Compound & Symmetry & Functional & Effective density of valence states at 300 K [per cm³] & Distance to the next valence band of its spin [eV] & Distance to the valence top of the other spin [eV] \\
\hline
LaFe$_2$SnO$_6$ & P1, triclinic & r²SCAN+U & 5.8e+20 & 1.28 & 1.06 \\
SrCoNpO5 & C2/c & r²SCAN+U & 6e+19 & 0.19 & 0.19 \\
Fe2VO3(PO4) & Cm & r²SCAN+U & 2.3e+20 & 0.32 & 1.16 \\
Mn$_2$Nb$_3$VO$_{12}$ & Pc, monoclinic & r²SCAN+U & 5.7e+20 & 0.00 & 1.45 \\
CoFe$_3$Cr$_2$(PO$_4$)$_6$ & R3, rhombohedral & r²SCAN+U & 7e+20 & 0.00 & 0.02 \\
Hg3USe2Cl6 & C2/m & r²SCAN+rVV10 & 7e+20 & 0.07 & 1.47 \\
FrNiCoF6 & Imma & r²SCAN+U & 6.2e+19 & 0.55 & 0.13 \\
Mn$_5$Nb(PO$_4$)$_6$ & P1, triclinic & r²SCAN+U & 8.1e+19 & 0.33 & 0.12 \\
Zn3Ga2Cr12S24 & I-4m2 & DFT (r2SCAN) & 3.1e+20 & 0.00 & 0.35 \\
CaBi15Ti12O48 & P1 & DFT (r2SCAN) & 1.1e+20 & 0.03 & 0.03 \\
NiV2(NH3)2O6 & Pnma & r²SCAN+U & 7e+20 & 0.00 & 0.66 \\
BaCuZn$_2$F$_8$ & P$\bar{1}$, triclinic & DFT (r2SCAN) & 1e+21 & 0.78 & 0.70 \\
Rb$_3$Y$_3$PuO$_8$ & R$\bar{3}$m, rhombohedral & DFT (r2SCAN) & 3.1e+20 & 0.01 & 1.88 \\
CoCr$_2$SeS$_3$ & Imm2, orthorhombic & DFT (r2SCAN) & 2.6e+19 & 0.00 & 0.03 \\
C9H15GdO12 & Cc & r²SCAN+rVV10 & 3.7e+20 & 0.16 & 0.00 \\
LiCr(PO$_4$)F & P$\bar{1}$, triclinic & r²SCAN+U & 2.1e+20 & 0.24 & 0.97 \\
CaGd$_2$B$_{10}$O$_{19}$ & C2, monoclinic & DFT (r2SCAN) & 9.4e+20 & 0.01 & 0.06 \\
MnTi(PO$_4$)$_2$ & R3, rhombohedral & r²SCAN+U & 1.8e+21 & 0.00 & 1.27 \\
Ba$_2$Ag$_2$NpS$_5$ & C2/m, monoclinic & r²SCAN+rVV10 & 1.8e+19 & 0.19 & 0.10 \\
K$_2$TlPu$_3$O$_{12}$ & R$\bar{3}$m, rhombohedral & DFT (r2SCAN) & 9.3e+19 & 0.08 & 0.05 \\
C12H20N14Ni & P-1 & r²SCAN+rVV10 & 3e+20 & 0.04 & 0.03 \\
UTl$_{3}$Br$_{2}$Cl$_{6}$ & C2/m & r²SCAN+rVV10 & 8.6e+19 & 0.23 & 0.01 \\
C$_7$H$_4$CuN$_4$O$_3$ & P$\bar{1}$, triclinic & r²SCAN+rVV10 & 1.3e+20 & 0.33 & 0.05 \\
Cs$_2$Sc$_2$PaS$_6$ & C2/m, monoclinic & r²SCAN+rVV10 & 7.3e+20 & 2.31 & 2.23 \\